rev-vdW-DF2 predicts that the Pd(100) slab with a single Al-for-Pd substitution at 1.9 Å depth (remark: this method missed its lab check on pure metals) has an Al-for-Pd substitution energy vs. solid aluminum and palladium of -2.96 eV and an energy of segregation from the corresponding site 3.9 Å deep to this site (negative if favorable) of -0.11 eV. r²SCAN+rVV10 on rescaled rev-vdW-DF2 geometries predicts that Pt in place of one Si atom in the top plane of the Si-terminated PtSi(011) surface (axes b < a < c) (remark: the same calculation in rev-vdW-DF2 missed its lab check on pure metals) has a Pt-for-Si substitution energy vs. solid platinum and silicon of 1.31 eV and an energy of segregation from the corresponding site 5.1 Å deep to this site (negative if favorable) of 0.13 eV. BEEF-vdW on rescaled rev-vdW-DF2 geometries gives Si_Al in Al3Sc(111) (Al/Sc-terminated, site depth 2.5 Å) (remark: the same calculation in rev-vdW-DF2 missed its lab check on pure metals) a Si-for-Al substitution energy vs. solid silicon and aluminum of 0.03 eV and an energy of segregation from the corresponding site 4.9 Å deep to this site (negative if favorable) of -0.13 eV. BEEF-vdW on rescaled rev-vdW-DF2 geometries predicts that a single Ge-for-Mo substitution 0.1 Å deep in the Mo/Si-terminated (110) slab of tetragonal MoSi2 (remark: the same calculation in rev-vdW-DF2 missed its lab check on pure metals) has a Ge-for-Mo substitution energy vs. solid germanium and molybdenum of 1.69 eV and an energy of segregation from the corresponding site 4.6 Å deep to this site (negative if favorable) of -3.39 eV. r²SCAN+rVV10 on rescaled rev-vdW-DF2 geometries predicts that one Rh atom replacing one Si atom 1.5 Å under the Si-terminated (111) face of CoSi2 (remark: the same calculation in rev-vdW-DF2 missed its lab check on pure metals; the thin clean slab is slightly more stable with its upper planes slid) has a Rh-for-Si substitution energy vs. solid rhodium and silicon of 0.69 eV and an energy of segregation from the corresponding site 6.1 Å deep to this site (negative if favorable) of 0.29 eV. BEEF-vdW on rescaled rev-vdW-DF2 geometries predicts that the Ir(100) slab with a single B-for-Ir substitution at 1.8 Å depth (boron relaxes away from the ideal site) (remark: the same calculation in rev-vdW-DF2 missed its lab check on pure metals; the real surface reconstructs, unlike this one) has an E_form(B_Ir) with respect to BH3(g) − 3/2 H2(g) and solid Ir of -0.82 eV and an energy of segregation from the corresponding site 3.8 Å deep to this site (negative if favorable) of -1.55 eV. BEEF-vdW on rescaled rev-vdW-DF2 geometries gives As in place of one Ti atom 1.0 Å below the Si-terminated C54-TiSi2(111) surface (axes a < b < c, As relaxes off the site) (remark: the same calculation in rev-vdW-DF2 missed its lab check on pure metals; the clean surface is partly reconstructed) an E_form(As_Ti) with respect to AsH3(g) − 3/2 H2(g) and solid Ti of 1.29 eV and an energy of segregation from the corresponding site 4.7 Å deep to this site (negative if favorable) of -2.41 eV. PBEsol on r²SCAN geometries gives an Rh atom occupying an Ir site in amorphous Ir45Ta55 (mean across local environments, one per site) (remark: not checked against measurements; a learned potential made the glass; only 2 sites gave a value) a substitutional defect formation energy (bulk Rh and bulk Ir reservoirs) of 0.09 eV. BEEF-vdW on rescaled rev-vdW-DF2 geometries gives substitutional B at the Ti site 1.3 Å below the Al-terminated γ-TiAl(110) surface (Miller indices refer to the four-atom cell) (remark: the same calculation in rev-vdW-DF2 missed its lab check on pure metals; metastable, as a structure with a displaced host atom lies lower) an E_form(B_Ti) with respect to BH3(g) − 3/2 H2(g) and solid Ti of 1.06 eV and an energy of segregation from the corresponding site 4.2 Å deep to this site (negative if favorable) of 0.14 eV. RPBE on rescaled rev-vdW-DF2 geometries gives Al substituting for one Ru atom at a depth of 1.3 Å in Al-terminated RuAl(100) (remark: the same calculation in rev-vdW-DF2 missed its lab check on pure metals) an Al-for-Ru substitution energy vs. solid aluminum and ruthenium of 1.08 eV and an energy of segregation from the corresponding site 4.3 Å deep to this site (negative if favorable) of 0.91 eV. rev-vdW-DF2 gives one Cl atom replacing one Sc atom 2.6 Å under the Sc-terminated (010) face of ScSi (axes c < a < b, Cl relaxes off the site) (remark: this method missed its lab check on pure metals; run without spin, though it may be magnetic; a whole plane shifted sideways, so it may depend on the slab's size) a formation energy of substitutional Cl on the Sc site relative to HCl(g) − 1/2 H2(g) and Sc(s) of 3.56 eV. rev-vdW-DF2 predicts that C in place of one N atom 0.8 Å below the N-terminated ε-TaN(10-11) surface (remark: this method missed its lab check on pure metals) has a substitution energy (C taken from gaseous CH4 minus 2 H2, N returned to gaseous NH3 minus 3/2 H2) of 2.19 eV. RPBE on rescaled rev-vdW-DF2 geometries gives one carbon atom incorporated on the silicon sublattice of CoSi at 0.6 Å below the Co/Si-terminated (100) face (carbon relaxes away from the ideal site) (remark: the same calculation in rev-vdW-DF2 missed its lab check on pure metals; the clean slab may be magnetic) a substitution energy of C for Si (C referenced to gas-phase CH4 minus 2 H2, Si to solid Si) of 4.32 eV. RPBE on rescaled rev-vdW-DF2 geometries predicts that gallium replacing one aluminum atom in the outermost layer of the (110) surface of CoAl terminated by aluminum and cobalt (remark: the same calculation in rev-vdW-DF2 missed its lab check on pure metals) has an E_form(Ga_Al) with respect to GaH3(g) − 3/2 H2(g) and solid Al of -1.01 eV and an energy of segregation from the corresponding site 4.1 Å deep to this site (negative if favorable) of -0.53 eV. PBEsol on r²SCAN geometries predicts that an W atom occupying an Cu site in amorphous Cu50Ta50 (mean across local environments, one per site) (remark: not checked against measurements; a learned potential made the glass; only 2 sites gave a value) has a substitutional defect formation energy (bulk W and bulk Cu reservoirs) of 0.67 eV. r²SCAN+rVV10 on rescaled rev-vdW-DF2 geometries gives the Ru(10-10) slab with a single Hf-for-Ru substitution at 0.7 Å depth (remark: the same calculation in rev-vdW-DF2 missed its lab check on pure metals) a Hf-for-Ru substitution energy vs. solid hafnium and ruthenium of -1.69 eV and an energy of segregation from the corresponding site 4.6 Å deep to this site (negative if favorable) of -0.90 eV. r²SCAN+rVV10 on rescaled rev-vdW-DF2 geometries gives F in place of one Si atom 3.3 Å below the Ni/Si-terminated NiSi(010) surface (axes b < a < c) (remark: the same calculation in rev-vdW-DF2 missed its lab check on pure metals; run without spin, though it may be magnetic) a formation energy of substitutional F on the Si site relative to HF(g) − 1/2 H2(g) and Si(s) of 2.65 eV and an energy of segregation from the corresponding site 5.0 Å deep to this site (negative if favorable) of -0.03 eV. r²SCAN+rVV10 on rescaled rev-vdW-DF2 geometries predicts that a single Br-for-Al substitution in the terminating Al plane of Al3Ti(110) (bromine relaxes away from the ideal site) (remark: the same calculation in rev-vdW-DF2 missed its lab check on pure metals) has a formation energy of substitutional Br on the Al site relative to HBr(g) − 1/2 H2(g) and Al(s) of -0.55 eV and an energy of segregation from the corresponding site 5.4 Å deep to this site (negative if favorable) of -2.82 eV. RPBE on rescaled rev-vdW-DF2 geometries predicts that Mo_Al in IrAl(110) (Al/Ir-terminated, site depth 4.4 Å) (remark: the same calculation in rev-vdW-DF2 missed its lab check on pure metals) has a Mo-for-Al substitution energy vs. solid molybdenum and aluminum of 3.31 eV. rev-vdW-DF2 predicts that the Mo(110) slab with a single As-for-Mo substitution at 4.4 Å depth (remark: this method missed its lab check on pure metals) has an E_form(As_Mo) with respect to AsH3(g) − 3/2 H2(g) and solid Mo of -0.45 eV. BEEF-vdW on rescaled rev-vdW-DF2 geometries predicts that one oxygen atom incorporated on the molybdenum sublattice of Mo3Si at 1.5 Å below the silicon-terminated (110) face (oxygen relaxes away from the ideal site) (remark: the same calculation in rev-vdW-DF2 missed its lab check on pure metals; metastable, as the impurity lies lower away from the site) has a reaction energy for substituting O for Mo, consuming H2O(g) and releasing H2(g) and Mo(s) of 1.93 eV and an energy of segregation from the corresponding site 4.1 Å deep to this site (negative if favorable) of -1.07 eV. BEEF-vdW on rescaled rev-vdW-DF2 geometries predicts that Cl in place of one Al atom 2.1 Å below the Al/Ni-terminated NiAl(110) surface (remark: the same calculation in rev-vdW-DF2 missed its lab check on pure metals) has a formation energy of substitutional Cl on the Al site relative to HCl(g) − 1/2 H2(g) and Al(s) of 4.43 eV and an energy of segregation from the corresponding site 4.2 Å deep to this site (negative if favorable) of -0.12 eV. rev-vdW-DF2 gives one magnesium atom incorporated on the tantalum sublattice of TaSi2 at 1.2 Å below the silicon-terminated (10-12) face (magnesium relaxes away from the ideal site) (remark: this method missed its lab check on pure metals) a Mg-for-Ta substitution energy vs. solid magnesium and tantalum of 0.81 eV and an energy of segregation from the corresponding site 4.2 Å deep to this site (negative if favorable) of -1.95 eV. r²SCAN+rVV10 on rescaled rev-vdW-DF2 geometries gives Sn in place of one W atom in the top plane of the W(100) surface (remark: the same calculation in rev-vdW-DF2 missed its lab check on pure metals) a ΔE_sub for host + α-Sn(s) → Sn-substituted host + W(s) of -1.98 eV and an energy of segregation from the corresponding site 4.6 Å deep to this site (negative if favorable) of -4.11 eV. r²SCAN+rVV10 on rescaled rev-vdW-DF2 geometries predicts that Ti in place of one Ni atom 0.7 Å below the Si-terminated NiSi2(111) surface (remark: the same calculation in rev-vdW-DF2 missed its lab check on pure metals) has a ΔE for host + Ti(s) → host with Ti replacing one Ni + Ni(s, ferromagnetic) of 1.24 eV. rev-vdW-DF2 predicts that one Mo atom replacing one Si atom 4.5 Å under the Si-terminated (011) face of IrSi (lattice constants ordered b < a < c) (remark: this method missed its lab check on pure metals; a whole plane shifted sideways, so it may depend on the slab's size) has a Mo-for-Si substitution energy vs. solid molybdenum and silicon of 2.10 eV.